non-SCC DFTB (tight binding) gives w-BN (space group P63mc) (+1% biaxial strain in the (11-20) plane) an energy relative to the unstrained structure of 2.768 meV per atom and a mean in-plane stress (negative in compression) of 6.782 GPa.